[MGGAC] Ta2Cr2AlC3 [P63/mmc], -0.5% biaxial strain in the (0001) plane: N(E) within ~0.4 eV of EF = 0.216 states/eV per atom, spin polarization P close to the Fermi level = -5.55 %, largest single-site spin moment (m_max) = 1.867 Bohr magnetons
[AM05] Pd4NiAuIn6 [I4/mmm]: N(E) within ~0.4 eV of EF = 0.330 states/eV per atom
[DFT-LDA] PbSi₂ [P3m1]: N(E) within ~0.4 eV of EF = 0.143 states/eV per atom
[DFT (PBEsol)] FePd₂PtNi₄ [P2/m] (remark: doubtful: it relaxed to a cell whose proportions differ from the given one's by over 8%): N(E) within ~0.4 eV of EF = 1.157 states/eV per atom, spin polarization P close to the Fermi level = -48.80 %, largest single-site spin moment (m_max) = 3.135 Bohr magnetons, E − E(Pmmm ordering) = 3.037 meV/atom
[DFT (r2SCAN)] Mn3Pt4Ni [Cmmm]: N(E) within ~0.4 eV of EF = 0.558 states/eV per atom, largest single-site spin moment (m_max) = 3.898 Bohr magnetons
[DFT (r2SCAN)] CrNi3As2 [Ibam]: N(E) within ~0.4 eV of EF = 0.710 states/eV per atom, spin polarization P close to the Fermi level = -13.17 %, largest single-site spin moment (m_max) = 2.405 Bohr magnetons
[N12] Ti₃VCr₂N₂ [P-3m1]: N(E) within ~0.4 eV of EF = 1.056 states/eV per atom, spin polarization P close to the Fermi level = -6.67 %, largest single-site spin moment (m_max) = 1.917 Bohr magnetons
[SCAN+rVV10] TaWSSe₃ [P-3m1], at 6 GPa: N(E) within ~0.4 eV of EF = 0.325 states/eV per atom
[DFT (r2SCAN)] ScMn₂Ga₅ [I4/mmm], ferromagnetic (100) planes stacked antiferromagnetically: N(E) within ~0.4 eV of EF = 0.510 states/eV per atom, largest single-site spin moment (m_max) = 3.233 Bohr magnetons
[PBEsol+SOC] Y₂Co₆Al₃B [P-6m2]: N(E) within ~0.4 eV of EF = 1.010 states/eV per atom, largest single-site spin moment (m_max) = 0.263 Bohr magnetons, maximum absolute local orbital moment = 0.022 Bohr magnetons
[r2SCAN+D3(BJ)] C20H16Br4InS8Se8 [P-1]: N(E) within ~0.4 eV of EF = 0.068 states/eV per atom
[DFT (r2SCAN)] Co6NiTa2Si2 [P3m1]: N(E) within ~0.4 eV of EF = 0.825 states/eV per atom
[DFT (PBEsol)] La₂Pt₈NiPd [P6/mmm]: N(E) within ~0.4 eV of EF = 0.724 states/eV per atom
[DFT (r2SCAN)] MnPt₂ [I4₁/amd]: N(E) within ~0.4 eV of EF = 0.492 states/eV per atom, largest single-site spin moment (m_max) = 3.992 Bohr magnetons
[DFT (r2SCAN)] TiNiSi-type TiPtGe (remark: doubtful: the average over energy may be far from the value at the Fermi level itself, and can even change the other way): N(E) within ~0.4 eV of EF = 0.400 states/eV per atom
[OFR2] HfTi₃CN₂ [P1]: N(E) within ~0.4 eV of EF = 0.355 states/eV per atom
[MVS] CuPt [Pmma]: N(E) within ~0.4 eV of EF = 0.697 states/eV per atom
[AM05] Cu₄SiGeTe₆ [Cm]: N(E) within ~0.4 eV of EF = 0.231 states/eV per atom
[DFT (PBEsol)] La₄ZnCd₂HgSi₄ [C2], at 4.5 GPa: N(E) within ~0.4 eV of EF = 0.622 states/eV per atom
[DFT-LDA] TaSe₅ [Cmcm]: N(E) within ~0.4 eV of EF = 0.360 states/eV per atom
[DFT (PBEsol)] Y₃Cu₂Pd₂Ga₄ [Cm], (001) biaxial strain, ε = +1.5%: N(E) within ~0.4 eV of EF = 0.604 states/eV per atom, strain energy per atom = 2.867 meV/atom, average in-plane normal stress (+ tensile, − compressive) = 1.697 GPa
[hybrid DFT (HSE06)] RuW₃Ni₂Cu₂Al₈ [Fmmm]: N(E) within ~0.4 eV of EF = 0.353 states/eV per atom, GH = 71.74 GPa, Hill-averaged Young's modulus = 188.1 GPa, ν (Hill average) = 0.311, longitudinal wave velocity of the polycrystalline aggregate = 5.569 km/s, polycrystalline transverse sound velocity = 2.917 km/s
[DFT (PBEsol)] MnAg₇ [I4/mmm]: N(E) within ~0.4 eV of EF = 0.404 states/eV per atom, largest single-site spin moment (m_max) = 4.039 Bohr magnetons
[hybrid DFT (HSE06)] UOsB₄ [Cmmm]: N(E) within ~0.4 eV of EF = 0.338 states/eV per atom